Simulation summary

## orthorhombic titanium vanadium germanide TiVGe4 (space group F222), +2% uniaxial strain along [010]
r²SCAN results
lattice constant a: 4.917 Å
lattice constant b: 8.677 Å
lattice constant c: 8.635 Å
density: 7.018 g/cm³
mean distance to the nearest neighbour: 2.584 Å
shortest distance from V to its first shell of neighbours: 2.592 Å

## HfTiVN3 (space group P3m1), at 4 GPa
r²SCAN results
lattice constant a: 3.053 Å
lattice constant c: 7.300 Å
density: 8.997 g/cm³
mean distance to the nearest neighbour: 2.124 Å
shortest distance from Hf to its first shell of neighbours: 2.173 Å
longest distance from Hf to its first shell of neighbours: 2.201 Å